Computed values

Task: estimate the vdW-DF2 result for the (11-20) surface of CsMnInCl6 [P312] (13.1 Å film) (remark: doubtful: it includes the strain energy of another functional's geometry).
Answer: surface energy 0.2 J/m²